Simulation summary

- ordered HfAs<sub>0.5</sub>P<sub>0.5</sub> (#160), neutral hafnium vacancy (site 2 of 2), 52-atom cell, from the pure elements: MACE-MPA-0 (machine-learned potential) formation energy 2.77 eV